First-principles data

reaction Al(CH3CH(CH2)CH3)(Me-amd)* → Al(Me-amd)* + CH3CH(CH2)CH3* on Al/Cu-terminated θ-CuAl2(101), Me-amd: N,N'-dimethylacetamidinate
functional: RPBE//rev-vdW-DF2
reaction barrier measured from the adsorbed reactant: 0.45 eV

amorphous InGaZnO_x (In/Ga/Zn molar ratio 3/2/1), Zn atom (neighbours O at 1.93, 1.96 and 1.99 Å; H at 1.63 Å; nearest metal In at 3.12 Å; 1.63 Å from the defect) at an O vacancy holding two H (charge +2; as one H on metal and a hydroxyl; the missing O was bonded to 1 In, 1 Ga and 1 Zn; nearest metals Zn at 1.9 Å, Ga at 1.9 Å, In at 2.3 Å, Ga at 3.3 Å and In at 3.7 Å)
functional: HSE06 on r²SCAN geometries
remark: such values missed their lab check; a learned potential made the glass
⁶⁷Zn NMR quadrupolar coupling parameter C_Q: 15.6 MHz
asymmetry ηQ of the quadrupole coupling tensor: 0.66

gaseous V(NCO)4, name: tetrakis(isocyanato)vanadium
functional: binary-encounter-Bethe (BEB) theory on G0W0 levels//ωB97X-D3(BJ)
remark: not checked against measurements
electron-impact TICS at 10 eV: 0.0188 Å²
electron-impact TICS at 12 eV: 0.260 Å²
electron-impact TICS at 15 eV: 1.79 Å²
electron-impact TICS at 20 eV: 5.53 Å²
electron-impact TICS at 30 eV: 12.2 Å²
electron-impact TICS at 50 eV: 18.7 Å²

indium gallium oxide (amorphous, 2 In per 1 Ga), 14 O atoms (those within 4 Å of the defect) at an O vacancy holding one H (charge +1; as H on metal; the missing O was bonded to 4 In; nearest metals In at 2.2 Å, In at 2.2 Å, In at 2.4 Å, In at 2.6 Å and In at 3.6 Å)
functional: r²SCAN
remark: not checked against measurements; a learned potential made the glass; without the cell's charged background, about 0.2 eV higher per unit of positive charge
average defect-induced change in the initial-state O 1s binding energy of the same atoms: 0.15 eV

F-substituted anatase TiO2(001), with 7.0 O/nm² of the initially bare surface replaced by 2 F per O, reaction O(surface) + F2(g) → 2 F(surface) + 1/2 O2(g), cell area 1.28 nm²
functional: rev-vdW-DF2//r²SCAN+rVV10
remark: not checked against measurements; the starting surface has a lower form
mean reaction energy between zero coverage and this coverage: -4.67 eV

[Co(C2H8N2)(OH)(H2O)3]2+ in water, octahedral, singlet, ligand bound by 2 amine N; ligand, in any protonation state: ethylenediamine
functional: B3LYP-D4/C-PCM with no outer waters
bond length r(O-H) at the H bearing the most positive charge: 0.973 Å
E_ZPE: 550.3 kJ mol⁻¹
Co coordination number: 6

(Sc, W) co-doped monoclinic ZrO2 (P21/c) with 6.25% Sc and 3.12% W on the cation sites, fully relaxed, single Zr29Sc2WO64 SQS
functional: PBEsol
remark: not checked against measurements
mean electronic dielectric constant: 5.36

β-Si3N4 (0001) facet functionalized with OH at 6.0/nm² and NH at 6.0/nm², surface O atom (bonded to Si, and to Ta of the adsorbate; accepting an H bond from N; level with the adsorbate-free surface's top heavy atom) beside intact adsorbed TaCl5, adsorption density 0.67 nm⁻²
functional: r²SCAN on r²SCAN+rVV10 geometries
remark: the surface is metastable, as it has a lower form; a bond of the surface opens
ground-state QTAIM charge of O: -1.45 e
Bader charge of O with the core hole (hole charge included): -0.87 e

cubic InSb (indium antimonide) in F-43m, oxygen replacing antimony at the intrinsic stacking fault on the (111) plane, charge state +1, relative to its bulk site on the lower-energy side of the polar fault
functional: r²SCAN (VASP)
remark: not checked against measurements; the reference site may not be converged; uncertain by about 0.005 eV from the potential step across the fault
site energy at 0.5 Å from the fault center toward the anion face (hexagonal stacking): -0.052 eV
E_seg (hexagonal stacking, 3.3 Å from the fault midplane toward the cation face): -0.036 eV
site energy E_site in cubic (ABC) stacking at a distance of 4.3 Å from the central plane of the fault in the anion-face direction: 0.014 eV
site energy at 7.1 Å from the fault center toward the cation face (cubic stacking): 0.016 eV

4H-SiC(1-100) with an overlayer of SiO2, C atom (bonded to 4 Si at 1.85 to 2.14 Å; 3.0 Å from the defect's centre; 3.8 Å into the 4H-SiC from the interface) at a C vacancy (charge -2; 5.6 Å into the 4H-SiC from the interface) in a stack
functional: PBEsol ΔSCF on HSE06 geometries
remark: atoms' shifts narrowly missed their lab check; one small model of the interface
C 1s BE shift (reference: mean peak position inside defect-free 4H-SiC): -1.26 eV
C 1s binding energy shift due to initial-state effects, relative to the line averaged over the 4H-SiC interior before the defect is introduced: -1.04 eV
final-state (FS) part of the carbon 1s photoemission line shift from the interior average of the 4H-SiC in the absence of the defect: -0.22 eV

reaction Al(N(CH3)2)2(acac)* → Al(N(CH3)2)2* + acac* on Al-terminated NiAl(100), acac: acetylacetonate
functional: rev-vdW-DF2
remark: this method puts whole depositions too far uphill
surface reaction energy ΔE, each adsorbate in its own cell: -0.15 eV

2×1-reconstructed Ge(001), otherwise H-terminated, reaction GeH3Cl(g) → GeH3* + Cl* (dissociative adsorption) at the two atoms of one dimer (bare Ge and bare Ge), surface supercell of 2.56 nm²
functional: RPBE//r²SCAN+rVV10
remark: r2SCAN+rVV10 missed its lab check on barriers
Ea from the adsorbed state: 0.23 eV
transition-state energy relative to the separated reactants: 0.39 eV
reverse activation barrier Ea(rev): 1.62 eV
ΔE‡_overall, largest rise from any state to a subsequent one: 0.39 eV